Task: estimate the PBEsol on r²SCAN geometries result for vacancy-mediated Ge diffusion in nickel monoaluminide (Pm-3m) (substitutional on the Al site, paired with V_Al) (remark: not checked against measurements).
Answer: Eb(solute–vacancy), with Eb > 0 for attraction 0.20 eV